Calculated properties

Within WC, hexagonal SnPbSb2 (#187) (remark: doubtful: it includes the strain energy of another functional's geometry) is found to have a formation energy per atom of 0.14 eV per atom.